DFT results

rev-vdW-DF2 predicts that Nb substituting for one Al atom at a depth of 4.4 Å in Al/Ir-terminated IrAl(110) has a height of Nb relative to the top atomic plane of the clean surface of -4.31 Å, a Nb displacement from the ideal lattice site of 0.08 Å, a nearest-neighbor Nb–Ir distance of 2.58 Å, a nearest-neighbor Nb–Al distance of 3.00 Å, a q_Bader(Nb) of 1.50 e and a maximum relaxation distance of any host atom of 0.15 Å. rev-vdW-DF2 predicts that a single Nb-for-Si substitution in the terminating Si plane of CoSi₂(111) (Nb moves off-site on relaxation) has a height of Nb relative to the top atomic plane of the clean surface of -2.01 Å, a Nb displacement from the ideal lattice site of 2.01 Å, a nearest-neighbor Nb–Si distance of 2.49 Å, a nearest-neighbor Nb–Co distance of 2.58 Å, a q_Bader(Nb) of 0.91 e and a maximum relaxation distance of any host atom of 0.36 Å.